First-principles data

AMSET without the carriers' screening of phonons (r2SCAN's bands fitted to HSE06's, with spin-orbit coupling) predicts that PbGeS2 (P21/c) (temperature: 600, bands: hse06, carriers: electrons, doping: 19) has an AMSET thermopower at n = 10¹⁹ cm⁻³ and T = 600 K of -373 uV/K, an AMSET power factor at 600 K and optimal electron doping of 10.7 μW/(cm K²), an AMSET-calculated best-axis power factor (PF) at 600 K, maximized over electron concentration of 24.2 μW/(cm K²), a best-to-worst-axis S²σ ratio at 600 K from AMSET, at the electron concentration that maximizes the best-axis S²σ of 10.6 and a zT_max (n-type, 600 K, assumed κ_lat) of 0.46.
AMSET without the carriers' screening of phonons (r2SCAN's bands fitted to HSE06's, with spin-orbit coupling) predicts that barium diselenide (I4/mcm, tetragonal) (temperature: 600, bands: hse06, carriers: electrons, doping: 19) has an AMSET thermopower at n = 10¹⁹ cm⁻³ and T = 600 K of -427 uV/K, an AMSET power factor at 600 K and optimal electron doping of 10.5 μW/(cm K²), an AMSET-calculated best-axis power factor (PF) at 600 K, maximized over electron concentration of 14.0 μW/(cm K²), a best-to-worst-axis S²σ ratio at 600 K from AMSET, at the electron concentration that maximizes the best-axis S²σ of 4.0 and a zT_max (n-type, 600 K, assumed κ_lat) of 0.47.